Simulation summary

rev-vdW-DF2 run on substitutional Hf on the W site in freestanding 2H-WSe2 monolayer (remark: a lower bound, as the guest's own compounds aren't counted; not checked against measurements) finished: formation energy when neutral (W-rich, with Hf from hcp Hf) = -0.73 eV, formation energy when neutral (Se-rich, with Hf from hcp Hf) = -2.21 eV
r²SCAN+rVV10 run on a vacancy of Mo in free-standing monolayer 2H-MoS2 (remark: not checked against measurements) finished: formation energy when neutral (from bcc Mo) = 7.51 eV, formation energy when neutral (Mo-rich) = 7.51 eV, formation energy when neutral (S-rich) = 4.73 eV
r²SCAN+rVV10 run on Na on W's site in free-standing monolayer 2H-WS2 (remark: a lower bound, as the guest's own compounds aren't counted; not checked against measurements) finished: formation energy when neutral (W-rich, with Na from bcc Na) = 5.03 eV, formation energy when neutral (S-rich, with Na from bcc Na) = 2.48 eV